* BO adsorbed on W(110): rev-vdW-DF2 shortest bond from adsorbate B to surface W 2.11 Å, shortest bond from adsorbate O to surface W 2.24 Å, B-O bond length within the adsorbate 1.34 Å